According to PBE0, Al₅As₃Ga₆InSb₉ in Cm, no. 8 (remark: doubtful: it includes the strain energy of another functional's geometry) has an alloy formation enthalpy from the R3m parent compounds Ga₂Al₂AsSb₃ and Ga₂In₂AsSb₃ of -4.873 meV atom⁻¹.